Computed values

Sr2AuBi (P4/mmm); rev-vdW-DF2; electronic DOS in a window of about ±0.4 eV centered on the Fermi energy: 0.340 states/eV per atom
Ta2CrMn8Al (P3m1), neutral manganese vacancy (V_Mn) (next to 3 Al, 6 Mn and 3 Ta), 36 atoms per supercell; DFT (r2SCAN) (remark: doubtful); electronic DOS in a window of about ±0.4 eV centered on the Fermi energy: 0.946 states/eV per atom; electron spin polarization in an energy window around EF: -6.92 %; total spin magnetic moment of the cell: 33.75 μB; max. atomic spin moment ms: 3.262 μB
Ba4YO5 (I4); DFT (r2SCAN); electronic DOS in a window of about ±0.4 eV centered on the Fermi energy: 0.225 states/eV per atom
NaInGe (F-43m), magnesium-for-sodium substitution (Mg_Na), substituted fraction x = 1/8; r²SCAN-L; electronic DOS in a window of about ±0.4 eV centered on the Fermi energy: 0.158 states/eV per atom
TiRh3 (Pm-3m); r²SCAN+SOC; electronic DOS in a window of about ±0.4 eV centered on the Fermi energy: 0.836 states/eV per atom
CrRh4Ga3 (R-3m), neutral gallium vacancy (V_Ga) (14-fold site), 32 atoms per supercell; DFT-PBEsol; electronic DOS in a window of about ±0.4 eV centered on the Fermi energy: 0.572 states/eV per atom; electron spin polarization in an energy window around EF: 58.23 %; total spin magnetic moment of the cell: 11.05 μB; max. atomic spin moment ms: 2.545 μB
Ba2Rh (P42/mnm); DFT (r2SCAN); electronic DOS in a window of about ±0.4 eV centered on the Fermi energy: 0.792 states/eV per atom
TaW4N5 (P-6m2), Se substituting for N (site 1 of 3), 1 in 20; DFT-PBEsol; electronic DOS in a window of about ±0.4 eV centered on the Fermi energy: 0.430 states/eV per atom
Ti3GaN2 (P63/mmc), neutral gallium vacancy (V_Ga), 48 atoms per supercell; hybrid DFT (HSE06); electronic DOS in a window of about ±0.4 eV centered on the Fermi energy: 0.414 states/eV per atom
tetragonal Fe2B (I4/mcm), gallium-for-iron substitution (Ga_Fe), substituted fraction x = 1/16; DFT (r2SCAN); electronic DOS in a window of about ±0.4 eV centered on the Fermi energy: 0.462 states/eV per atom; electron spin polarization in an energy window around EF: -44.66 %; total spin magnetic moment of the cell: 33.63 μB; max. atomic spin moment ms: 2.547 μB
Hf3Co (Cmcm), rhodium-for-cobalt substitution (Rh_Co), dopant: Rh, 16.7%; DFT (r2SCAN); electronic DOS in a window of about ±0.4 eV centered on the Fermi energy: 1.105 states/eV per atom
In3LaY2Ga3 (Amm2); BEEF-vdW; electronic DOS in a window of about ±0.4 eV centered on the Fermi energy: 0.605 states/eV per atom; ΔH_mix relative to InYGa (P-62m) and InLaGa (P-62m): 4.310 meV per atom
Mg5Zn4Al4 (P-1), neutral antisite aluminum on the zinc sublattice (Al_Zn), 26 atoms per supercell; DFT (r2SCAN); electronic DOS in a window of about ±0.4 eV centered on the Fermi energy: 0.379 states/eV per atom
NiCr2Te4 (I41/amd); DFT (LDA); electronic DOS in a window of about ±0.4 eV centered on the Fermi energy: 0.592 states/eV per atom; electron spin polarization in an energy window around EF: 22.17 %; max. atomic spin moment ms: 3.173 μB
Zr2S (P-3m1), tellurium-for-sulfur substitution (Te_S), substituted fraction x = 1/9; hybrid DFT (HSE06); electronic DOS in a window of about ±0.4 eV centered on the Fermi energy: 0.331 states/eV per atom
Y4InS2 (P21/m), neutral S interstitial, 28-atom cell; hybrid DFT (HSE06); electronic DOS in a window of about ±0.4 eV centered on the Fermi energy: 0.460 states/eV per atom
YRh4Ga6 (P-6m2), copper-for-rhodium substitution (Cu_Rh) (9-fold site), substituted fraction x = 1/12; hybrid DFT (HSE06); electronic DOS in a window of about ±0.4 eV centered on the Fermi energy: 0.309 states/eV per atom
Ti2NbMoSe8 (Cm), neutral selenium vacancy (V_Se) (site 7 of 8), 24 atoms per supercell; rMS-RPBEl; electronic DOS in a window of about ±0.4 eV centered on the Fermi energy: 0.500 states/eV per atom; total spin magnetic moment of the cell: 0.001 μB; max. atomic spin moment ms: 0.003 μB
YCu6Ga6 (C2/m), Si substituting for Ga (site 3 of 3), 1 in 12; SG4; electronic DOS in a window of about ±0.4 eV centered on the Fermi energy: 0.259 states/eV per atom
Y4SiPTe2 (P2/m), neutral antisite tellurium on the silicon sublattice (Te_Si), 32 atoms per supercell; HISS; electronic DOS in a window of about ±0.4 eV centered on the Fermi energy: 0.277 states/eV per atom
Rh3Co7 (Cm), ruthenium-for-rhodium substitution (Ru_Rh) (next to 10 Co and 2 Rh), substituted fraction x = 1/9; DFT-PBEsol (remark: doubtful: it relaxed to a cell whose proportions differ from the given one's by over 8%); electronic DOS in a window of about ±0.4 eV centered on the Fermi energy: 1.223 states/eV per atom; electron spin polarization in an energy window around EF: -10.66 %; total spin magnetic moment of the cell: 37.92 μB; max. atomic spin moment ms: 1.785 μB
Pd2Au16In9 (Cm), two widely spaced dopants; BEEF-vdW; electronic DOS in a window of about ±0.4 eV centered on the Fermi energy: 0.327 states/eV per atom
Ru2CuO6 (P42/mnm); hybrid DFT (HSE06) (remark: doubtful: the run may have ended in a false, metastable or unconverged electronic or spin state); electronic DOS in a window of about ±0.4 eV centered on the Fermi energy: 0.407 states/eV per atom
Zr2TiC (P-6m2), nitrogen-for-carbon substitution (N_C), substituted fraction x = 1/8; DFT (r2SCAN) (remark: doubtful: the average over energy may be far from the value at the Fermi level itself, and can even change the other way); electronic DOS in a window of about ±0.4 eV centered on the Fermi energy: 0.778 states/eV per atom
In6P2As3Sb (P3m1), neutral indium vacancy (V_In) (site 4 of 6), 36 atoms per supercell; hybrid DFT (HSE06); electronic DOS in a window of about ±0.4 eV centered on the Fermi energy: 0.294 states/eV per atom
Hf2VS3Se3 (P1), neutral S-on-Hf antisite (next to 4 S and 2 Se), 36-atom cell; HSE06+D3(BJ); electronic DOS in a window of about ±0.4 eV centered on the Fermi energy: 0.046 states/eV per atom; electron spin polarization in an energy window around EF: 72.99 %; total spin magnetic moment of the cell: 4 μB; max. atomic spin moment ms: 1.346 μB
Ti2Mo2S5Se3 (P3m1), neutral sulfur vacancy (V_S) (site 4 of 5), 36 atoms per supercell; HSE06+D3(BJ); electronic DOS in a window of about ±0.4 eV centered on the Fermi energy: 0.154 states/eV per atom
Ti7Al (Fm-3m); SCAN; electronic DOS in a window of about ±0.4 eV centered on the Fermi energy: 1.398 states/eV per atom
Y5SbSe4 (C2/m), Br substituting for Se (site 2 of 2), 1 in 20; r²SCAN+SOC; electronic DOS in a window of about ±0.4 eV centered on the Fermi energy: 0.475 states/eV per atom
Sr2In2Al (C2/m), neutral strontium self-interstitial (Sr_i), 30 atoms per supercell; DFT (r2SCAN); electronic DOS in a window of about ±0.4 eV centered on the Fermi energy: 0.368 states/eV per atom
Ta2Au (P-1); hybrid DFT (HSE06); electronic DOS in a window of about ±0.4 eV centered on the Fermi energy: 0.593 states/eV per atom
Zr5Co2Ga (I4/mcm); r²SCAN+rVV10; electronic DOS in a window of about ±0.4 eV centered on the Fermi energy: 0.988 states/eV per atom